Simulation summary

*CH3CH2CH2CH3 → *CH3CH2CH2CH2 + *H on t-WSi2(112) (tetragonal phase, Si-terminated); harmonic transition-state theory on optB88-vdW//rev-vdW-DF2 (remark: the same calculation in rev-vdW-DF2 missed its lab check on barriers); base-10 logarithm of the forward reaction rate constant in s⁻¹ at 200 °C: -2.3; base-10 logarithm of the forward reaction rate constant in s⁻¹ at 300 °C: 0.1; base-10 logarithm of the forward reaction rate constant in s⁻¹ at 400 °C: 1.8; lg(k_rev/s⁻¹) at 300 °C, site-normalised, unit coverages: -6.6; log10 of the probability of reaction per surface impingement from the gas at 300 °C: -11.3
Er-doped wurtzite AlN with Er on 4.17% of cation sites, 0 GPa, one Al46Er2N48 quasirandom supercell, spatially uniform +P to −P switching through P6_3/mmc; LDA (remark: not checked against measurements); energy barrier to polarisation reversal, ΔEb: 187.6 meV per formula unit; reaction energy of polarization switching, E_final − E_initial, without dopant rearrangement: 0.0 meV per formula unit; ferroelectric polarization Ps along c, half of the total reversal 2P_s: 132.7 μC cm⁻²
TaF5 on Si0.5Ge0.5(100)-(2×1):H, one H on every dimer atom, 0.82 intact molecules per nm²; HSE06-D3//r2SCAN+rVV10 (remark: not checked against measurements; one random arrangement of the alloy; counts from the monomer, though the vapour can be largely dimers); binding energy to the surface (negative if bound): -0.67 eV
glassy Ga2O3, O atom (bonded to 3 Ga; 3.68 Å from the defect) at interstitial H (charge -1; as a hydroxyl; nearest metals Ga at 2.4 Å, Ga at 2.5 Å, Ga at 2.5 Å, Ga at 2.6 Å and Ga at 2.7 Å); LAK on r2SCAN geometries (remark: such values missed their lab check; a learned potential made the glass; metals trap two of the electrons, and in HSE06 such forms are almost never as stable as charge +1; includes a lasting rearrangement of the glass); ¹⁷O NMR quadrupolar coupling parameter C_Q: 3.79 MHz